Computed values

Calculations on COOH* on Ir(111) at an EtCp precoverage of 1.2 nm⁻² (cell cross-section 1.61 nm^2) with r²SCAN+rVV10//rev-vdW-DF2 (remark: the same calculation in rev-vdW-DF2 missed its lab check on clean surfaces; the clean surface's cell may differ in width) yield a change in adsorption energy relative to the clean surface (positive = weaker binding) of -0.10 eV.